Simulation summary

We ran r²SCAN+rVV10 on a surface Ge atom (bonded to 3 Ge, and to Ga of the adsorbate; 0.2 Å below the adsorbate-free surface's top heavy atom) beside intact adsorbed GaEt3 on pristine p(2×2)-reconstructed Ge(100) with buckled dimers (coverage 0.78 × 10¹⁴ cm⁻²) (remark: at best metastable, as a reacted form is lower) and found that its lower end of the Ge–Ge bond-length range is 2.48 Å, its largest bonded Ge–Ge distance is 2.50 Å and its Ge–Ga bond length to the adsorbate is 2.62 Å.